Computed values

| Compound | Space group | Case | Functional | DOS within ~0.2 eV of E_F [states/eV per atom] |
|---|---|---|---|---|
| IrPtPdSi₃ | P4mm | at 20 gigapascals | r²SCAN | 0.495 |